{"formula": "W₃Fe/a-Al₂O₃ gate stack", "xc": "r²SCAN with HSE06 band edges", "remark": "a learned potential made the glass; doubtful", "φBp [eV]": 4.32}
{"formula": "P-43m Cu3TaS4(110) on R3c BiAlO3(11-20)", "xc": "r²SCAN+rVV10", "shortest film–substrate distance [angstrom]": 1.89}
{"formula": "P63/mmc Lu(10-10) on Pnma SrSnO3(010)", "xc": "r²SCAN+rVV10", "shortest film–substrate distance [angstrom]": 2.03, "dipole-induced potential shift at the interface [eV]": 2.43}
{"formula": "Mg(101̄0) on top of Sr₂Si(100)", "xc": "r²SCAN+rVV10", "remark": "this method failed a lab check: work of separation", "W_sep [J m⁻²]": 0.95}
{"formula": "β-Al₁.₂₅Ga₀.₇₅O₃/β-Al₀.₂₅Ga₁.₇₅O₃ heterostructure, pseudomorphic on β-Al₀.₅Ga₁.₅O₃(001)", "xc": "a dielectric-dependent hybrid + SOC", "remark": "this method failed a lab check: barrier for holes", "valence band lineup (β-Al₁.₂₅Ga₀.₇₅O₃ measured from β-Al₀.₂₅Ga₁.₇₅O₃) [eV]": -0.186}
{"formula": "Mo3Si on Ge(110)", "xc": "r²SCAN with HSE06 band edges", "φBn [eV]": 0.46, "φBp [eV]": 0.20}
{"formula": "In(110) contact on Y₂Si₂O₇(110)", "xc": "r²SCAN+rVV10 with HSE06 band edges", "remark": "this method failed a lab check: a barrier's change between two metals on one substrate", "φBn [eV]": 2.48, "φBp [eV]": 4.14}
{"formula": "Sn in place of Si at the interface of β-Si3N4 on Si(111)", "case": "1.95×10¹⁴ per cm²", "xc": "r2SCAN", "remark": "a nearly equal site gives another shift; an idealized interface; this method failed its lab check", "energy with respect to the main interfacial site when replacing Si in the silicon interior [eV]": 0.43, "energy change on moving the solute from the main interface site to a substitutional site in the 6th Si atomic layer [eV]": 0.35, "energy change on moving the impurity from the main interface site to a substitutional site in the third atomic layer of Si [eV]": 0.00, "E_rel (substitutional, Si atomic layer 2, main interface site = 0) [eV]": 0.39, "energy with respect to the main interfacial site when replacing Si in the first atomic layer of silicon [eV]": 0.09, "substitutional impurity energy on the Si site in bulk β-Si₃N₄, relative to the main interface site [eV]": 3.76}
{"formula": "amorphous Hf0.9Mg0.1O1.9 on 4H-SiC", "xc": "dielectric-dependent PBE0", "remark": "a learned potential made the glass", "calculated Eg (insulator) [eV]": 5.992}
{"formula": "SiO₂/Si(111) abrupt interface with In substituted for Si", "case": "1.95·10¹⁴ at./cm²", "xc": "HSE06", "remark": "includes band bending; an idealized interface; this method failed its lab check", "ΔV_dopant (electron energy, SiO₂ − Si) [eV]": 0.13}
{"formula": "Pb(001) deposited on Li-terminated γ-LiAlO2-type LiAlO₂(101)", "xc": "r²SCAN+rVV10 with HSE06 band edges", "φBn [eV]": 2.94}
{"formula": "P42/nmc HfO2(001) on P-6m2 WN(10-12), which rearranged", "xc": "r²SCAN+rVV10", "remark": "this method missed its lab check", "static dielectric constant κ of the film's parent bulk crystal perpendicular to the interface": 16.9, "bulk ε∞ of the film material along the surface normal": 4.48}